[r2SCAN] KBS2 (R-3c, #167): enthalpy of formation = -1.03 eV atom⁻¹
[r2SCAN+U] alpha-MnMoO4: theoretical electronic band gap = 2.66 eV
[r2SCAN] Nb3B2(111) (P4/mbm, #127): WF = 4.35 eV; vs experiment: Nb3B2 (P4/mbm): work function = 3.3 eV (thermionic emission)
[r2SCAN+U] TiVO4(111) (C2221, #20): surface formation energy = 0.76 J m⁻²
[r2SCAN+rVV10] La2MgAl3(10-17) (R-3m, #166): surface formation energy = 1.28 J m⁻²
[HSE06] Sm3TmO6 (R-3, #148) (remark: 4f moments left out): magnetization M = 0.00 Bohr magnetons per atom
[r2SCAN] RbAgZrTe3 (P21/m): mass per unit volume = 5.54 g/cm^3, energy relative to competing phases = -10 meV/atom, cohesive energy (E_coh) = 3.65 eV atom⁻¹
[r2SCAN] Bi15Mg32AsO72 (P3): cell volume per atom = 11.4 Å³ per atom
[r2SCAN+rVV10] Ni2Te (P4/nmm, #129): enthalpy of formation = -0.05 eV atom⁻¹
[r2SCAN] Cd2Nb2O7 (Fd-3m) (remark: no self-trapped carrier was found): self-trapping energy E_ST for electrons = 0.00 eV
[r2SCAN] Nd2MgNi2(221) (P4/mbm, #127), spin-restricted: surface formation energy = 1.12 J m⁻²
[HSEsol] Sr16Zn7PbP16 (P1, #1): theoretical energy gap including spin-orbit interaction = 0.94 eV, mass per unit volume = 4.17 g/cm^3
[DD-RSH-CAM with spin-orbit coupling] CaLa4Si3O13 (P63, #173): theoretical electronic band gap = 8.03 eV
[r2SCAN] AgAsTeO6 (P312, #149): shear elastic modulus = 33 GPa, modulus of elasticity in tension = 88 GPa
[r2SCAN] Sc16CrAl47 (I4/mmm): cell volume per atom = 17.1 Å³ per atom
[r2SCAN] Na3CuI4 (Pmn21, #31): enthalpy of formation = -1.08 eV atom⁻¹